surface-bound atomic oxygen on rhodium (111) (1.8 O atoms/nm², most stable site) was studied in rev-vdW-DF2, where its wavenumber ν̃ of the lowest of three localised oxygen vibrations in a static lattice equals 348 cm^-1, its O local vibrational mode (LVM) frequency, middle of three, host frozen equals 357 cm^-1 and its O vibrational frequency (highest of three modes, frozen lattice) equals 474 cm^-1. Within rev-vdW-DF2, subsurface oxygen occupying an interstitial position in Al-terminated Al3Ta(110) (1.4 O atoms/nm², most stable site up to 2.15 Å deep) is found to have a wavenumber ν̃ of the lowest of three localised oxygen vibrations in a static lattice of 301 cm^-1, an O local vibrational mode (LVM) frequency, middle of three, host frozen of 425 cm^-1 and an O vibrational frequency (highest of three modes, frozen lattice) of 493 cm^-1. Within rev-vdW-DF2, the transition state for diffusion of O into the Al-terminated γ-TiAl(110) surface (indices of the four-atom cell, the most weakly bound atom of an adsorbed layer of 4.4 O atoms/nm² (3 per cell), with the others left on the surface, between its most stable site on the surface and that up to 2.15 Å deep) is found to have an O vib. freq. (fixed host, lower of 2 modes ⊥ to path) of 440 cm^-1 and a wavenumber ν̃ of the higher of two localised O modes across the path in a static lattice of 623 cm^-1.